DFT results

rev-vdW-DF2//r²SCAN+rVV10 predicts that the etch step *Mg + *OH + HI(g) → *Mg-I + H2O(g) (HI turning OH into H2O) on MgO(111), hydroxylated, bridging OH at 13.1 per nm² (0.91 nm² cell) (remark: not checked against measurements) has an energy of the separated products relative to the separated reactants of -0.37 eV.
r²SCAN gives P on N's site next to interstitial Ga in wurtzite GaN (P63mc) (charge +1, C1 symmetry) an average distance between the defect P atom and 5 neighboring Ga atoms of 2.277 Å and a net integrated spin magnetization of 0 μB.
r²SCAN ΔSCF on r²SCAN+rVV10 geometries predicts that a surface Ta atom (bonded to H and 5 N; 0.5 Å below the adsorbate-free surface's top heavy atom) beside adsorbed atomic H on bare, distorted (100) surface of cubic TaN (coverage 0.65 per nm²) (remark: its lab check passed, but had no case like this; the thin slab distorts; the surface is metastable, as it has a lower form; the slab is probably too thin, so it may be 0.4 eV off) has a Ta 4f7/2 binding energy shift relative to the substrate peak of -0.29 eV, a Ta 4f7/2 initial-state shift vs. the substrate line of -0.43 eV and a final-state (screening) contribution to the Ta 4f7/2 binding energy shift from the substrate line of 0.14 eV.
rev-vdW-DF2 predicts that subsurface interstitial F beneath the ferromagnetic Co(0001) surface (2.1 F atoms/nm², most stable site 2.15 to 4.3 Å deep) has a F vib. freq. (fixed host, min. of 3 modes) of 403 1/cm, a second lowest of the three F normal-mode frequencies in a rigid host of 413 1/cm and a frozen-host frequency of the hardest of the three vibrational modes of the fluorine atom of 548 1/cm.